First-principles data

DFT (r2SCAN) run on Y2Pt7Al12 in P-6 finished: width of hyperbolic range = 0.00 eV, mean interband ε2 from 800 to 2500 nm = 43
DFT (r2SCAN) run on Ca3Au2Ga7 in R-3m finished: width of hyperbolic range = 0.00 eV, mean interband ε2 from 800 to 2500 nm = 46
DFT (r2SCAN) run on LaAlGe in P63/mmc, no. 194 finished: width of hyperbolic range = 0.00 eV, mean interband ε2 from 800 to 2500 nm = 36
DFT (r2SCAN) run on Nb12InGa3 in Pmmm, no. 47 finished: width of hyperbolic range = 0.00 eV, mean interband ε2 from 800 to 2500 nm = 48
DFT (r2SCAN) run on Ti3AuC in P21/m, no. 11 finished: width of hyperbolic range = 0.00 eV, mean interband ε2 from 800 to 2500 nm = 40
DFT (r2SCAN) run on NiPdPtSn in P4/nmm, no. 129 finished: width of hyperbolic range = 0.00 eV, mean interband ε2 from 800 to 2500 nm = 33
DFT (r2SCAN) run on La2Pt8Si in Amm2, no. 38 finished: width of hyperbolic range = 0.00 eV, mean interband ε2 from 800 to 2500 nm = 40
DFT (r2SCAN) run on ScZr2 in C2/c, no. 15 finished: width of hyperbolic range = 0.00 eV, mean interband ε2 from 800 to 2500 nm = 41
DFT (r2SCAN) run on SrPt5Sb2 in Immm, no. 71 finished: width of hyperbolic range = 0.00 eV, mean interband ε2 from 800 to 2500 nm = 37
r2SCAN+rVV10 run on AuGe3Te4 in Imm2 finished: width of hyperbolic range = 0.00 eV, mean interband ε2 from 800 to 2500 nm = 65
DFT (r2SCAN) run on AgAl6 in R-3m, no. 166 finished: width of hyperbolic range = 0.00 eV, mean interband ε2 from 800 to 2500 nm = 107
r2SCAN+rVV10 run on Sr2GaN in Pnma finished: width of hyperbolic range = 0.00 eV, mean interband ε2 from 800 to 2500 nm = 19